Calculated properties

According to rVV10, an Ir atom occupying a Rh lattice site (site 1 of 5) in tetragonal CoNi3Rh12 [P4/mmm, no. 123] (x_Ir = 8.33%) has a DOS near E_F (about ±0.4 eV) of 1.446 states/eV per atom, an electron spin polarization in an energy window around E_F of -2.80 % and a maximum local spin moment of 1.526 Bohr magnetons.
According to PBEsol, orthorhombic Al3Zn3Zr2 [Pmmm, no. 47] has a DOS near E_F (about ±0.4 eV) of 0.290 states/eV per atom.
At the OFR2 level, orthorhombic ordered Ba0.5Sr0.5RuO3 [Imm2, no. 44] shows a DOS near E_F (about ±0.4 eV) of 0.428 states/eV per atom, an electron spin polarization in an energy window around E_F of -27.16 % and a maximum local spin moment of 1.318 Bohr magnetons.
At the WC level, trigonal C3N3Nb2W4 [P3m1, no. 156] shows a DOS near E_F (about ±0.4 eV) of 0.276 states/eV per atom.
At the WC level, a neutral Au antisite on the Zr site in hexagonal Al3AuRh2Zr3 [P-62m, no. 189] (27-atom supercell) shows a DOS near E_F (about ±0.4 eV) of 0.493 states/eV per atom.
At the HSE06 level, a Zr atom occupying a Co lattice site in C15 Co2Nb (x_Zr = 25%) shows a DOS near E_F (about ±0.4 eV) of 0.616 states/eV per atom.
According to HSE06, trigonal Ga2Pt2Zn [P-3m1, no. 164] has a DOS near E_F (about ±0.4 eV) of 0.264 states/eV per atom.
According to r2SCAN+rVV10, a Zn atom occupying a Cu lattice site in trigonal CuRh2 [P-3m1, no. 164] (site fraction 1/9) has a DOS near E_F (about ±0.4 eV) of 1.123 states/eV per atom.